{"formula": "dried amorphous SiO2, with strained, exposed Si and 1.4 free OH per nm²", "case": "surface O atom (bonded to 3 Si; 3.6 Å below the adsorbate-free surface's top heavy atom) beside intact adsorbed BF3, coverage 0.69 per nm²", "xc": "PBEsol ΔSCF on r2SCAN+rVV10 geometries", "remark": "its lab check passed, but had no case like this; one small patch, and a learned potential made the glass; the surface is metastable, as it has a lower form; at best metastable, as a reacted form is lower", "core-level O 1s binding energy (from the vacuum level of the adsorbate-free surface, calibrated to one measured line) [eV]": 539.28, "core-level O 1s binding-energy shift (relative to the substrate's own line) [eV]": 1.10}